Simulation summary

Calculations on the 60 Zn atoms in amorphous gallium zinc oxide with an atomic Ga:Zn ratio of 1:5 (no defects, quench #5) with LAK on r²SCAN geometries (remark: such values missed their lab check; a learned potential made the glass) yield an average absolute nuclear quadrupole coupling constant C_Q of ⁶⁷Zn across all sites of 23.6 MHz, a mean abs(C_Q) of ⁶⁷Zn (52 sites, Zn–O CN = 4) of 23.1 MHz and a mean abs(C_Q) of ⁶⁷Zn (6 sites, Zn–O CN = 5) of 19.1 MHz.

With r²SCAN with semicore states, we obtain for the 24 Zn atoms in amorphous gallium zinc oxide with an atomic Ga:Zn ratio of 2:1 (no defects, quench #3) (remark: such values missed their lab check; a learned potential made the glass) an average absolute nuclear quadrupole coupling constant C_Q of ⁶⁷Zn across all sites of 24.3 MHz, a mean abs(C_Q) of ⁶⁷Zn (16 sites, Zn–O CN = 4) of 24.9 MHz and a mean abs(C_Q) of ⁶⁷Zn (5 sites, Zn–O CN = 5) of 20.2 MHz.

Calculations on the 42 Zn atoms in amorphous In-Ga-Zn oxide (In:Ga:Zn = 1:3:6) (defect-free, quenched sample 6) with r²SCAN with semicore states (remark: such values missed their lab check; a learned potential made the glass) yield an average absolute nuclear quadrupole coupling constant C_Q of ⁶⁷Zn across all sites of 22.4 MHz, a mean abs(C_Q) of ⁶⁷Zn (37 sites, Zn–O CN = 4) of 22.8 MHz and a mean abs(C_Q) of ⁶⁷Zn (4 sites, Zn–O CN = 5) of 20.5 MHz.

Calculations on the 60 Zn atoms in amorphous indium zinc oxide with an atomic In:Zn ratio of 1:5 (no defects, quench #4) with r²SCAN with semicore states (remark: such values missed their lab check; a learned potential made the glass) yield an average absolute nuclear quadrupole coupling constant C_Q of ⁶⁷Zn across all sites of 20.8 MHz, a mean abs(C_Q) of ⁶⁷Zn (50 sites, Zn–O CN = 4) of 21.3 MHz and a mean abs(C_Q) of ⁶⁷Zn (9 sites, Zn–O CN = 5) of 14.3 MHz.

Calculations on the 24 Zn atoms in amorphous In-Ga-Zn oxide (In:Ga:Zn = 5:1:3) (defect-free, quenched sample 6) with r²SCAN with semicore states (remark: such values missed their lab check; a learned potential made the glass) yield an average absolute nuclear quadrupole coupling constant C_Q of ⁶⁷Zn across all sites of 20.4 MHz, a mean abs(C_Q) of ⁶⁷Zn (16 sites, Zn–O CN = 4) of 23.0 MHz and a mean abs(C_Q) of ⁶⁷Zn (8 sites, Zn–O CN = 5) of 15.1 MHz.